Q: What does DFT-r2SCAN give for a Zn atom (with a share of the trapped electrons; neighbours O at 1.92 and 1.93 Å; nearest metal In at 2.51 Å; 4.99 Å from the defect) at interstitial H (charge -1; as a hydroxyl; nearest metals Ga at 2.4 Å, In at 2.5 Å, Zn at 2.7 Å, In at 2.9 Å and In at 3.0 Å) in low-density amorphous structure of InGaZnO4 at 4.75 grams per cubic centimetre (remark: such values missed their lab check; a learned potential made the glass; metals trap two of the electrons, and in HSE06 such forms are almost never as stable as charge +1)?
A: The ⁶⁷Zn quadrupolar coupling constant C_Q is 42.3 MHz and the EFG tensor asymmetry is 0.08.

Task: estimate the HISS result for an O vacancy with added 2 F near the interface of amorphous SiO2 on amorphous InGaZnO4 (model 2) (a-SiO2 side of interface 2, d = 5.7 Å) (remark: one site in one model; shallow levels aren't counted).
Answer: charge state stable throughout the band gap of amorphous InGaZnO4 0.00 e

Task: estimate the DFT-PBEsol result for the step along [0001] on the (10-10) surface of Ru (elemental ruthenium) (P63/mmc, hexagonal) ((6-1-50) vicinal slab, no reconstruction, step height 1 layer, terrace width 14.8 Å, short first interlayer spacing on the terrace, lowest-energy step-edge termination (PBEsol), minimum coordination number 7 at Ru).
Answer: reduction in step energy per period due to relaxation 70 meV, excess broken bonds over the flat terrace per repeat unit of the step edge (bond length ≤ 3.15 Å) 3, translational period parallel to the ledge 4.24 Å and height of the surface step 2.33 Å

Q: What does RPBE//rev-vdW-DF2 give for the reaction Mo(N(CH3)2)2* + H* → Mo(N(CH3)2)* + HN(CH3)2* on Mo/N-terminated β-Mo2N(001) (remark: the saddle is only one stage's, and another may be higher; DFT didn't follow the whole path)?
A: The Ea relative to separately adsorbed reactants is 1.50 eV.

Q: What does DFT-HSE06 give for the point defect H_i in MgO (magnesium monoxide) (Fm-3m, cubic) (charge 0, spin 1/2, about Td symmetry, nucleus: H with 4 Mg at 1.86 to 1.87 Å and 4 O at 1.92 to 1.93 Å, part of the defect and with the most spin) (remark: this charge is never the stable one)?
A: The isotropic ¹H HFCC a_iso is 1211 MHz, the ¹H anisotropic hyperfine constant b (A∥ = a + 2b) is 0.00 MHz, the Voronoi spin population of the atom is 0.508 electrons, the integrated s spin density inside the atomic PAW sphere is 0.310 electrons and the p contribution to the site's PAW-sphere spin magnetisation is 0.001 electrons.

Task: estimate the DFT-HSE06 result for the point defect B_Si in sinoite (disilicon dinitride oxide) (charge +1, spin 1, about C1 symmetry, nucleus: Si with 1 O at 1.60 Å and 3 N at 1.70 to 1.82 Å, 1.82 Å from the atom with the most spin).
Answer: Voronoi spin population of the atom -0.004 electrons, integrated s spin density inside the atomic PAW sphere -0.003 electrons, p contribution to the site's PAW-sphere spin magnetisation -0.008 electrons and atomic d spin population ρd (PAW sphere) 0.002 electrons

Q: What does RPBE give for Ti2 cluster on Ir(111) (lowest-energy isomer identified, without surface reaction) (remark: the same calculation in r2SCAN+rVV10 missed its lab check)?
A: The energy gain per atom on clustering of isolated adatoms (positive if clustering is favourable) is -0.20 eV, the E_detach (one atom to an isolated adatom) is -0.41 eV, the formation energy per metal atom (reference: bulk metal) is -1.08 eV and the binding energy per atom relative to free atoms (positive = bound) is 5.89 eV.

Task: estimate the r2SCAN ΔSCF on r2SCAN+rVV10 geometries result for a surface Ti atom (bonded to 5 N, and to C of the adsorbate; level with the adsorbate-free surface's top heavy atom) beside the adsorbed product of the step Ru(dmbd)(CO)3 → Ru(dmbd)(CO)2* + CO* (dmbd = 2,3-dimethylbutadiene) on pristine TiN(100) (areal coverage of 0.86 per square nanometer) (remark: its lab check passed, but had no case like this; the product may have lower forms).
Answer: Ti 2p3/2 CLS relative to the substrate component -0.03 eV, Ti 2p3/2 initial-state shift vs. the substrate line 0.00 eV and final-state (screening) contribution to the Ti 2p3/2 binding energy shift from the substrate line -0.03 eV

Q: What does DFT-r2SCAN give for Sr2Pd (Pnma, orthorhombic) (r2SCAN-relaxed structure, b < a < c)?
A: The vF (Fermi-surface average) is 4.09 ×10⁵ m/s.

Q: What does ωB97M-V//ωB97X-D3(BJ) give for gaseous Cu(dmap)2 (name: bis(1-dimethylamino-2-propoxo)copper) (remark: not checked against measurements; far from the other functionals)?
A: The VIE is 7.20 eV.

Task: estimate the DFT-r2SCAN result for near-interface N vacancy in Al2O3/Al0.25Ga0.75N(0001) (1.5 Å into the Al0.25Ga0.75N from interface 1, the Ga face, (0001), of Al0.25Ga0.75N against Al2O3, total charge +2, reaction: H in the N vacancy → the vacancy + H on a nearby anion) (remark: one path at one site in one model; the products have a lower arrangement; only H's modes are counted; not checked against measurements).
Answer: vibrational zero-point term in the forward activation barrier for ¹H -0.023 eV, zero-point energy contribution to the forward reaction barrier for deuterium -0.016 eV, zero-point vibrational energy correction to the reverse activation barrier, ordinary hydrogen (¹H) -0.190 eV, zero-point shift of the backward barrier, ²H -0.135 eV, zero-point energy correction to the reaction energy, with hydrogen 0.167 eV and difference in zero-point energy between products and reactants, with deuterium 0.118 eV

Task: estimate the transition-state theory on r2SCAN+rVV10 result for the reaction C3H9Si* + H2 → C3H10Si + H* at a full inhibitor layer of (diethylamino)trimethylsilane (bound by SiMe3(NEt2) + H* → SiC3H9* + C4H11N; 2.8 per nm²) on amorphous SiO2 with 4.1×10¹⁴ OH/cm² (A = 1.45 nm², P = 10 Pa) (remark: this method missed its lab check on layers' densities and losses; one patch of a glass that a learned potential made; the slab has a lower form).
Answer: Arrhenius activation energy Ea with the adsorbed state as initial state, T = 250 °C 2.45 eV, log10 of the prefactor of the reaction from the adsorbed state in s⁻¹ at 250 °C 9.0, lg(k/s⁻¹) for the reaction starting from the adsorbed state, 250 °C -14.6, log10(k_rev/s⁻¹) at 250 °C -3.0 and log10 of the reaction probability per surface collision at 250 °C -26.3

Q: What does r2SCAN+rVV10 give for a free-standing (101) film of 8 cation layers cut from polar orthorhombic (Pca21) HfO2 (polar axis c, at +1.5% biaxial strain, with 1 × (OH⁻ added on the positive face and H⁺ added on the negative face) per 37 Å² cell) (remark: not checked against measurements; sensitive to the arrangement of H)?
A: The vacuum level offset ΔE_vac (positive polar face minus negative polar face) is 1.63 eV and the ionization energy shift with respect to the bare film (referenced to the bulk band edge, average of both faces) is 0.06 eV.

Q: What does HSE06-D3(BJ)//r2SCAN+rVV10 give for the reaction Mo(cht)(CO)2* + H2 → Mo(cht)(CO)2(H2) (which leaves the surface) on amorphous Si3N4 (4.3 NH2/nm², 4.3 NH/nm²) after the reaction Mo(cht)(CO)3 → Mo(cht)(CO)2* + CO (1.16 nm² of surface per supercell) (remark: not checked against measurements; a lower path may exist; its edge-sharing tetrahedra may be unusually reactive; one patch of a glass that a learned potential made; the slab has a lower form)?
A: The activation barrier from the adsorbed state is 1.05 eV and the transition-state level, with the zero of energy at the separated reactants is 0.96 eV.

Q: What does r2SCAN+rVV10 give for the tetragonal (P42/nmc) phase of HfO2 doped with Gd on 6.25% of cation sites, with 1.56% of the O sites vacant for charge compensation (on a (001) polar-phase template at 0% epitaxial strain, in its own energetically favored orientation, one Hf30Gd2O63 quasirandom configuration) (remark: the tetragonal cell is distorted, and is tetragonal only on average)?
A: The effective coordination number of Gd is 7.5, the d_mean(Gd), bond length is 2.350 Å, the effective coordination number of Hf is 6.4, the d_mean(Hf), bond length is 2.124 Å, the effective coordination number of O is 3.3 and the d_mean(O), bond length is 2.133 Å.

Task: estimate the optB88-vdW//rev-vdW-DF2 result for BC adsorbed on Al-terminated theta-CuAl2(001) (remark: the same calculation in rev-vdW-DF2 missed its lab check).
Answer: ΔEf (vs. BH3(g), CH4(g), H2(g)) 0.92 eV